We ran DD-PBE0 on HSE06 geometries on a pair made of C on the O site and Zr on the Hf site in hafnium(IV) oxide in Pca2_1 (charge +1, spin 1/2, on the O site with 4 Hf at a mean 2.18 Å, about C1 symmetry, nucleus: Hf with 7 O at 2.03 to 2.25 Å, 4.51 Å from the atom with the most spin) (remark: the electron may be partly the host's own; the isotropic part lacks core polarization) and found that its Hf-177 isotropic HFCC is 12.3 MHz and its ¹⁷⁷Hf dipolar HFC A_dip (A∥ = A_iso + 2A_dip) is 1.03 MHz.
When a pair made of Si on the Hf site and Si on the Hf site in ordered Hf0.5Zr0.5O2 in Pc (polar orthorhombic phase, Hf and Zr in alternate (001) planes, charge -1, spin 1/2, about C1 symmetry, nucleus: Hf with 7 O at 2.01 to 2.27 Å, 3.42 Å from the atom with the most spin) is calculated with r2SCAN on HSE06 geometries (remark: hardly checked against measurements for such a metal; this charge is never the stable one; the isotropic part lacks core polarization), the Hf-177 isotropic HFCC is -15.9 MHz and the ¹⁷⁷Hf dipolar HFC A_dip (A∥ = A_iso + 2A_dip) is 2.44 MHz.
When a pair made of Hf on the Al site and Zr on the Al site in sapphire (aluminum(III) oxide) (charge -1, spin 1/2, about C1 symmetry, nucleus: Hf with 6 O at 2.06 to 2.21 Å, part of the defect, 2.56 Å from the atom with the most spin) is calculated with HSE06 (remark: hardly checked against measurements for such a metal; the orbital term is left out, and may be large; the isotropic part lacks core polarization), the Hf-177 isotropic HFCC is 9.58 MHz and the ¹⁷⁷Hf dipolar HFC A_dip (A∥ = A_iso + 2A_dip) is -7.48 MHz.
When Fe on Hf's site in HfSiO4 in I41/amd (charge +1, spin 7/2, about C1 symmetry, nucleus: Hf with 8 O at 2.06 to 2.30 Å, 3.84 Å from the atom with the most spin) is calculated with PBEsol on HSE06 geometries (remark: hardly checked against measurements for such a metal; not a gapped ground state in this method; the isotropic part lacks core polarization), the Hf-177 isotropic HFCC is -1.74 MHz and the ¹⁷⁷Hf dipolar HFC A_dip (A∥ = A_iso + 2A_dip) is -0.10 MHz.